Calculated properties

r²SCAN+rVV10//rev-vdW-DF2 run on CH3C(O)NC* dissociation into CH3CO* and CN* on Rh(111) (remark: not checked against measurements; the slab's lower magnetic state isn't used) finished: ΔE_r (each adsorbed species calculated separately) = 0.23 eV
optB88-vdW//r²SCAN+rVV10 run on bare Mo(110), reaction RuO4 → Ru* + O* + O* + O* + O*, 1.12 nm² cell (remark: not checked against measurements) finished: reaction energy from the separated reactants to the adsorbed products, with the surface annealed = -12.98 eV
r²SCAN+rVV10//rev-vdW-DF2 run on surface reaction CH2CHCHCH2O(ads) + O(ads) → CH2CHCHCHO(ads) + OH(ads) on Ru(0001) (remark: not checked against measurements) finished: ΔE_r (each adsorbed species calculated separately) = 0.27 eV
rev-vdW-DF2//r²SCAN+rVV10 run on dried amorphous SiO2, with strained, exposed Si and 1.4 free OH per nm², reaction [C4H9S]* + Hf(NMe2)4 → NMe2* + [C4H9S]Hf(NMe2)3 (Hf(NMe2)4 = tetrakis(dimethylamido)hafnium) at a full inhibitor layer of butanethiol (bound by BuSH → C4H9S* + H*; 0.7 per nm²), 1.45 nm² cell (remark: not checked against measurements; one patch of a glass that a learned potential made; the separated products may be too high; the slab has a lower form) finished: net reaction energy with reactants and products at infinite separation = -0.22 eV
optB88-vdW//rev-vdW-DF2 run on the reaction SiCl2(CH3)2* → SiCl(CH3)2* + Cl* on Cu(111) (remark: not checked against measurements) finished: ΔE_r (each adsorbed species calculated separately) = -0.24 eV
RPBE//rev-vdW-DF2 run on reaction AlH(CH3)* → AlH* + CH3* on Al-terminated γ-TiAl(110) (remark: this method puts whole depositions too far uphill) finished: ΔE_r (each adsorbed species calculated separately) = 0.42 eV
r²SCAN+rVV10//rev-vdW-DF2 run on surface reaction CH3C(CH)CH3_ads → CH3C(C)CH3_ads + H_ads on single-crystal Ir(111) (remark: not checked against measurements) finished: ΔE_r (each adsorbed species calculated separately) = -0.75 eV
r²SCAN+rVV10 run on amorphous Si3N4 with 4.3 F and 4.3 NH per nm², etch step (*N)3SiF + HF(g) → (*N)2SiF2 + *NH (HF breaking the Si-N back bond), at the Si that starts bonded to F at 1.58, N at 1.73, N at 1.77 and N at 1.80 Å, whose 1.80 Å bond breaks, 1.16 nm² cell (remark: not checked against measurements; its edge-sharing tetrahedra may be unusually reactive; one patch of a glass that a learned potential made; one site of one small amorphous model; the surface is metastable, as it has a lower form) finished: product energy relative to the separated reactants = -2.05 eV
rev-vdW-DF2//r²SCAN+rVV10 run on fluorinated m-HfO2(-111) with 18.3 F/nm², ligand transfer F* + AlCl(CH3)2 → CH3* + AlFCl(CH3), which hands CH3 to a top Hf atom (originally bonded to 5 F and 3 O), in-plane supercell area: 1.31 nm2 (remark: not checked against measurements; other bonds change too; the starting site has a lower form; the surface is metastable, as it has a lower form) finished: reaction energy ΔE = E(separated products) − E(separated reactants) = 0.39 eV, ΔE_rxn (separated reactants → adsorbed products, before desorption) = -0.74 eV, ΔE_des of the gaseous product = 1.13 eV
HSE06-D3(BJ)//r²SCAN+rVV10 with a CCSD(T) cluster correction run on Si(110) with a monolayer of H (one on each outermost Si atom), etch step F2(g) → F (on the site's neighbour H) + F (on the site's own Si), with the surface's Si-H parted, which frees HF (the first reaction of F2 near the Si-Si back bond of (*Si)(*SiH)2SiH), lateral cell size: 1.25 nm² (remark: not checked against measurements) finished: product energy relative to the separated reactants = -6.84 eV
r²SCAN+rVV10//rev-vdW-DF2 run on reaction Sc(cyclo[CCHCHCHCH])(Cp)* → Sc(Cp)* + cyclo[CCHCHCHCH]* on Al/Sc-terminated Al3Sc(111) (remark: this method puts whole depositions too far uphill) finished: ΔE_r (each adsorbed species calculated separately) = 0.50 eV
rev-vdW-DF2 run on reaction Mo(OH)* → Mo* + OH* on Mo/N-terminated β-Mo2N(001) (remark: this method puts whole depositions too far uphill) finished: ΔE_r (each adsorbed species calculated separately) = 0.71 eV
rev-vdW-DF2//r²SCAN+rVV10 run on pristine Co(0001), reaction [C6H5N]H* + CoCp2 → [C6H5N]Co(C5H5)* + CpH (CoCp2 = bis(cyclopentadienyl)cobalt) at a full inhibitor layer of aniline (bound by aniline → C6H6N* + ½ H2; 2.0 per nm²), 1.47 nm² periodic slab model (remark: not checked against measurements) finished: net reaction energy with reactants and products at infinite separation = 0.02 eV
RPBE//rev-vdW-DF2 run on the reaction CH* → C* + H* on Al-terminated Al3Ti(110) (remark: not checked against measurements) finished: ΔE_r (each adsorbed species calculated separately) = 0.88 eV
optB88-vdW//r²SCAN+rVV10 run on Cu2O(100) with 5.6 bridging OH/nm² (model of native copper oxide), reaction [C4H9O3P]H* + MoCl5 → [C4H9O3P]MoCl4* + HCl at a full inhibitor layer of butylphosphonic acid (bound by BuPO3H2 + OH* → PC4H10O3* + H2O; 5.6 per nm²), less one molecule per cell,, 1.43 nm² periodic slab model (remark: not checked against measurements; the reference layer relaxed to a lower form) finished: net reaction energy with reactants and products at infinite separation = 0.95 eV
HSE06-D3(BJ)//r²SCAN+rVV10 with a ωB97M-V cluster correction run on (100)-(2×1) Si0.5Ge0.5 with one Cl on each dimer atom, etch step (*Si)SiCl3 + *Ge-Cl → *Si-*Ge + SiCl4(g), where the two that stay were already bonded before the step (SiCl4 leaving, with a neighbour's Cl; once the site has reacted with 2 HCl), in-plane supercell area: 1.22 nm2 (remark: r2SCAN+rVV10 missed its lab check on desorption; includes the strain of a crowded layer; one random arrangement of the alloy) finished: reaction energy including product desorption = 0.71 eV, ΔE_des of the gaseous product = 0.38 eV
rev-vdW-DF2 run on W(CH2)(CH3)5(ads) → W(CH3)5(ads) + CH2(ads) on Si-terminated t-WSi2(112) (remark: this method puts whole depositions too far uphill; the surface itself rearranges) finished: ΔE_r (each adsorbed species calculated separately) = -0.53 eV
optB88-vdW//rev-vdW-DF2 run on cleavage of Pt(CH2CHCH2)(CH2CHCH)* into Pt(CH2CHCH2)* and CH2CHCH* on PtSi(011) terminated by Si (axis convention b < a < c) (remark: this method puts whole depositions too far uphill) finished: ΔE_r (each adsorbed species calculated separately) = -0.20 eV
RPBE//rev-vdW-DF2 run on elementary step Ti(NH3)Br4* → TiBr4* + NH3* on TiN(100) with mixed N/Ti termination (remark: this method puts whole depositions too far uphill) finished: ΔE_r (each adsorbed species calculated separately) = 0.11 eV
r²SCAN+rVV10 run on monoclinic ZrO2(-111), hydroxylated (4.5 bridging OH per nm²), reaction O-H* + Hf(NMe2)4 → O-Hf(NMe2)3* + HNMe2 (Hf(NMe2)4 = tetrakis(dimethylamido)hafnium) at a full inhibitor layer of butanal (bound by butanal + H* → C4H9O*; 3.0 per nm²), less one molecule per cell,, 1.33 nm² periodic slab model (remark: not checked against measurements) finished: E(adsorbed products) − E(separated reactants) = -2.04 eV
r²SCAN on r²SCAN+rVV10 geometries run on Si36N22C28H54 model of a-SiCN:H at 39 at% H, reaction Si-C + H2O → Si-OH + H-C of one molecule with one Si-C bond, minimum from a search over such bonds (remark: the same calculation in r2SCAN+rVV10 missed its lab check on reaction energies; the glass is a bond-switching model) finished: reaction energy ΔE referenced to the isolated molecule and the bare glass, negative if favorable = -2.01 eV
RPBE//rev-vdW-DF2 run on CH3C(a) → CH2C(a) + H(a) on the Al-terminated (110) face of Al3Ta (remark: not checked against measurements) finished: ΔE_r (each adsorbed species calculated separately) = 0.65 eV
r²SCAN+rVV10//rev-vdW-DF2 run on surface dissociation step AlClI3* + * → AlI3* + Cl* on Al/Ni-terminated NiAl(110) (remark: this method puts whole depositions too far uphill; an adsorbate has partly split) finished: ΔE_r (each adsorbed species calculated separately) = 0.60 eV
r²SCAN+rVV10 run on Pt(111) with 3.7 Br per nm² on its terrace, etch step *PtBr + *Br → PtBr2(g) (the Pt is an adatom, and takes Br from the terrace), 1.07 nm² cell (remark: not checked against measurements; its electronic state is in doubt; other bonds change too; the open-shell product is less sure) finished: reaction energy including product desorption = 3.29 eV, ΔE_des of the gaseous product = 3.75 eV, ΔE_des of the volatile product from its most stable adsorbed configuration located = 3.84 eV